First-principles data

## BaCeCuSe2S (Cmcm)
r2SCAN+rVV10 shifted to the HSE06 gap results
calculated onset energy in excess of the band gap Eg: 1.04 eV
absorption threshold for vertical transitions at α = 10 μm⁻¹: 4.47 eV
589 nm absorption coefficient due to k-conserving transitions: 0.00 per μm
ideal solar conversion efficiency of a 0.5 micron thick PV cell without phonon-assisted absorption: 6.3 %

## Bi2NiRuO8 (Cmmm)
r2SCAN+U shifted to the HSE06 gap results
calculated onset energy in excess of the band gap Eg: 0.30 eV
absorption threshold for vertical transitions at α = 10 μm⁻¹: 1.43 eV
589 nm absorption coefficient due to k-conserving transitions: 40 per μm
ideal solar conversion efficiency of a 0.5 micron thick PV cell without phonon-assisted absorption: 22.5 %

## C6H6Li2O6 (C2/m)
r2SCAN+rVV10 shifted to the HSE06 gap results
calculated onset energy in excess of the band gap Eg: 0.02 eV
absorption threshold for vertical transitions at α = 10 μm⁻¹: 2.47 eV
589 nm absorption coefficient due to k-conserving transitions: 0.00 per μm
ideal solar conversion efficiency of a 0.5 micron thick PV cell without phonon-assisted absorption: 13.6 %

## K3AgF7 (Cm)
r2SCAN shifted to the HSE06 gap results
calculated onset energy in excess of the band gap Eg: 0.13 eV
absorption threshold for vertical transitions at α = 10 μm⁻¹: 2.23 eV
589 nm absorption coefficient due to k-conserving transitions: 0.76 per μm
ideal solar conversion efficiency of a 0.5 micron thick PV cell without phonon-assisted absorption: 13.3 %